Task: estimate the RPBE//rev-vdW-DF2 result for Si-terminated HfSi(210) (unit cell with b < c < a) with an adsorbed layer of SiH₃ (1.07 nm² cell) (remark: not checked against measurements; at best metastable in rev-vdW-DF2).
Answer: average formation energy per adsorbate at a coverage of 7.5 nm⁻², relative to gas-phase SiH₄ and H₂ 0.12 eV and average formation energy per adsorbate at a coverage of 9.4 nm⁻², relative to gas-phase SiH₄ and H₂ 0.58 eV

Q: What does optB88-vdW//rev-vdW-DF2 give for B adlayer on the Rh(211) surface (1.07 nm² cell) (remark: the surface itself rearranges)?
A: The average formation energy per adsorbate at a coverage of 3.7 nm⁻², relative to gas-phase BH₃ and H₂ is -1.81 eV, the average formation energy per adsorbate at a coverage of 9.4 nm⁻², relative to gas-phase BH₃ and H₂ is -1.73 eV, the average formation energy per adsorbate at a coverage of 10.3 nm⁻², relative to gas-phase BH₃ and H₂ is -1.71 eV, the average formation energy per adsorbate at a coverage of 16.9 nm⁻², relative to gas-phase BH₃ and H₂ is -1.44 eV, the average formation energy per adsorbate at a coverage of 20.6 nm⁻², relative to gas-phase BH₃ and H₂ is -1.38 eV and the average formation energy per adsorbate at a coverage of 22.5 nm⁻², relative to gas-phase BH₃ and H₂ is -1.36 eV.

Task: estimate the r2SCAN+rVV10//rev-vdW-DF2 result for an adlayer of NH on Si/Ti-terminated C54-TiSi2(131) (axes a < b < c) (1.11 nm² cell) (remark: not checked against measurements).
Answer: average formation energy per adsorbate at a coverage of 0.9 nm⁻², relative to gas-phase NH₃ and H₂ -1.32 eV, average formation energy per adsorbate at a coverage of 3.6 nm⁻², relative to gas-phase NH₃ and H₂ -1.20 eV, average formation energy per adsorbate at a coverage of 5.4 nm⁻², relative to gas-phase NH₃ and H₂ -1.11 eV, average formation energy per adsorbate at a coverage of 7.2 nm⁻², relative to gas-phase NH₃ and H₂ -0.95 eV and average formation energy per adsorbate at a coverage of 9.0 nm⁻², relative to gas-phase NH₃ and H₂ -0.79 eV

Task: estimate the optB88-vdW//rev-vdW-DF2 result for atomic Ni adsorbed on Ni/Si-terminated NiSi(111) (1.16 nm² cell) (remark: not checked against measurements; the surface itself rearranges; at best metastable in rev-vdW-DF2; lies above a mixture of thinner and denser layers in rev-vdW-DF2; may be far too high, as forms that rebuild the surface were set aside).
Answer: E_form per adsorbate (mean, 15.5 nm⁻², μ_Ni = bulk Ni) 0.00 eV

Q: What does r2SCAN+rVV10//rev-vdW-DF2 give for an adlayer of SiH on Si-terminated Mo5Si3(110) (1.01 nm² cell) (remark: not checked against measurements; at best metastable in rev-vdW-DF2; lies above a mixture of thinner and denser layers in rev-vdW-DF2)?
A: The average formation energy per adsorbate at a coverage of 14.9 nm⁻², relative to gas-phase SiH₄ and H₂ is 0.11 eV.

Task: estimate the rev-vdW-DF2 result for HCOO/Ru(0001) (1.02 nm² cell).
Answer: coverage-dependent average formation energy per adsorbate, θ = 9.8 nm⁻², relative to H₂O, CH₄ and H₂ in the gas phase 1.20 eV

Task: estimate the rev-vdW-DF2 result for NH₂-covered Mo/Si-terminated tetragonal MoSi₂(110) (1.25 nm² cell) (remark: not checked against measurements; the surface itself rearranges; at best metastable in rev-vdW-DF2; lies above a mixture of thinner and denser layers in rev-vdW-DF2).
Answer: average formation energy per adsorbate at a coverage of 13.6 nm⁻², relative to gas-phase NH₃ and H₂ -0.13 eV

Task: estimate the optB88-vdW//rev-vdW-DF2 result for C₂H₅* on Al/Sc-terminated Al₃Sc(111) (1.16 nm² cell) (remark: not checked against measurements).
Answer: average formation energy per adsorbate at a coverage of 7.7 nm⁻², relative to gas-phase CH₄ and H₂ 1.39 eV, average formation energy per adsorbate at a coverage of 8.6 nm⁻², relative to gas-phase CH₄ and H₂ 1.57 eV and average formation energy per adsorbate at a coverage of 10.3 nm⁻², relative to gas-phase CH₄ and H₂ 1.87 eV